{"compound": "low-density non-crystalline InGaZnO4 (mass density 5.24 g/cm³)", "system": "In atom (neighbours O at 2.06, 2.16, 2.18, 2.19, 2.24 and 2.28 Å; nearest metal Zn at 3.01 Å; 4.04 Å from the defect) at an O vacancy (charge +1; the missing O was bonded to 1 Ga and 2 Zn; nearest metals Ga at 1.5 Å, Zn at 1.8 Å, Zn at 2.1 Å, Zn at 3.4 Å and Ga at 3.6 Å)", "method": "r2SCAN", "remark": "a learned potential made the glass; this form is never the stable one in HSE06", "s-like net spin within the atom's PAW radius [electrons]": 0.003, "p-orbital spin population in the atom's PAW sphere [electrons]": 0.002, "d-orbital spin population in the atom's PAW sphere [electrons]": 0.001}
{"compound": "bond scission of adsorbed CCHCHCHCHC that gives CCHCHCHCC* and H* on iridium (111)", "method": "optB88-vdW//rev-vdW-DF2", "remark": "not checked against measurements", "reaction energy for separately adsorbed reactants and products [eV]": 0.34}
{"compound": "hafnium zirconate", "space_group": "Cmmm, #65", "system": "indium replacing hafnium (In_Hf), in the growth that favours it most, with chemical potentials relative to the elements of -2.98 eV for In and -9.21 eV for Hf", "method": "r²SCAN with HSE06 band edges + a polaron self-interaction correction", "remark": "the host itself is unstable; the chemical potentials are unsure; not checked against measurements", "formation energy at the VBM for charge state 0 [eV]": 1.82}
{"compound": "bare CuO(111)", "system": "ligand transfer O* + NbF5 → O-NbF4* + F*, which hands F to a top Cu atom (originally bonded to 3 O), 1.39 nm² cell", "method": "r²SCAN+rVV10", "remark": "not checked against measurements; r2SCAN+rVV10 distorts this crystal's cell", "reactant adsorption energy before reaction (negative means binding) [eV]": -2.41, "energy change from the separated reactants to the product [eV]": -2.17}
{"compound": "Cu2O(100) with 5.6 bridging OH per nm² (a model of copper's native oxide)", "system": "reaction Ru(EtCp)2 → C14H17Ru* + H* (by C-H scission, and then H2O leaves to the gas; Ru(EtCp)2 = bis(ethylcyclopentadienyl)ruthenium) at a full inhibitor layer of (dimethylamino)trimethylsilane (bound by SiMe3(NMe2) + H* → SiC3H9* + C2H7N; 2.8 per nm²), 1.43 nm² cell", "method": "r²SCAN+rVV10", "remark": "not checked against measurements; a higher saddle may lie on the way; a surface atom is drawn up, over an unknown barrier; an unconfirmed saddle", "ΔE‡ relative to the separated reactants [eV]": 2.17, "activation barrier from the adsorbed state [eV]": 2.85, "ΔE_TS = E_TS(with inhibitor) − E_TS(without inhibitor), best site on each surface [eV]": 1.66}
{"compound": "a-InGaZnO (In:Ga:Zn = 2:2:1)", "system": "O atom (bonded to 1 In, 1 Ga and 1 Zn at 1.83 to 2.10 Å), defect-free, quenched sample 2", "method": "HSE06 on r²SCAN geometries", "remark": "such values missed their lab check; a learned potential made the glass", "¹⁷O quadrupole coupling constant (C_Q) [MHz]": 3.79}
{"compound": "the gas-phase reaction TiCl3(dmp) → TiCl3 + dmp", "system": "dmp: 3-dimethylaminopropyl", "method": "ωB97M-V//PBE0-D3(BJ)", "remark": "not checked against measurements; unsure, as CCSD(T) disagrees", "BDE at 298 K [kJ mol⁻¹]": 258.3, "reaction Gibbs energy, Δ_rG, at T = 298 K and p = 1 bar [kJ mol⁻¹]": 192, "reaction Gibbs energy, Δ_rG, at T = 500 K and p = 1 bar [kJ mol⁻¹]": 147, "reaction Gibbs energy, Δ_rG, at T = 700 K and p = 1 bar [kJ mol⁻¹]": 104}
{"compound": "clean Ru(0001)", "system": "reaction RuO4 → RuO3* + O* at a full inhibitor layer of hexanethiol (bound by HexSH → C6H13S* + ½ H2; 5.7 per nm²), 1.57 nm² cell, gas at 10 Pa", "method": "transition-state theory on r²SCAN+rVV10", "remark": "not checked against measurements; each molecule is taken to wait as the bound ion; from a constrained structure, not a true saddle; other bonds change too; the adsorbed precursor is ionized, so this holds only at about one per cell; the inhibitors move aside, over an unknown barrier; the top may be a constrained point on the way into the layer; with estimated vibrations", "log10 of net reaction events per site per second at 150 °C, disregarding competing reactions": 0.6, "log10 of net reaction events per site per second at 250 °C, disregarding competing reactions": 1.4, "log10 of net reaction events per site per second at 350 °C, disregarding competing reactions": 1.3}
{"compound": "isolated system of one neutral gold atom and one neutral mercury atom", "system": "lowest electronic state found, the interaction energy over the bare nuclei's repulsion", "method": "scalar-relativistic r²SCAN", "remark": "not checked against measurements", "Coulomb screening factor for atoms 0.45 Å apart": 0.0407, "Coulomb screening factor for atoms 0.5 Å apart": 0.0314, "Coulomb screening factor for atoms 0.6 Å apart": 0.0197, "Coulomb screening factor for atoms 0.7 Å apart": 0.0130, "Coulomb screening factor for atoms 0.8 Å apart": 0.00870, "Coulomb screening factor for atoms 0.9 Å apart": 0.00596}
{"compound": "heavily sulfur-doped InP (F-43m, 1.2×10²¹ dopant atoms/cm³ on 6.25% of the phosphorus sites)", "system": "periodic array of neutral dopants, at the undoped r2SCAN+rVV10 lattice, no spin-orbit coupling", "method": "TASK on r²SCAN geometries", "remark": "the same calculation in HSE06 missed its lab check; the band is ill-defined at some k-points; the sampled k-points may miss some valleys", "E_F − E_V [eV]": 2.589, "absorption-edge blueshift [eV]": 0.889, "conduction-electron optical mass m_opt [m_0]": 0.321, "unscreened plasma energy ħω_p [eV]": 2.30}
{"compound": "W(NtBu)2(NMe2)2 adsorbed on bare C54-TiSi2(001)", "system": "coverage 0.64 per nm², intact", "method": "r²SCAN+rVV10", "remark": "partly dissociated, with a bond stretched by over 18%; the thin slab distorts; the surface is metastable, as it has a lower form; a bond of the surface opens", "distortion energy of the surface on adsorption [eV]": 0.85, "E(adsorbate in adsorbed geometry) − E(relaxed free adsorbate) [eV]": 5.64, "adsorbate-surface interaction energy E_int at the adsorbed geometry [eV]": -9.98, "dispersion component of the adsorption energy from the nonlocal correlation functional [eV]": -1.33}
{"compound": "amorphous Ga2O3", "system": "Ga atom (bonded to 4 O at 1.85 to 1.87 Å), defect-free, quenched sample 4", "method": "LAK on r²SCAN geometries", "remark": "such values missed their lab check; a learned potential made the glass", "quadrupole interaction constant C_Q of the ⁷¹Ga nucleus [MHz]": -18.9}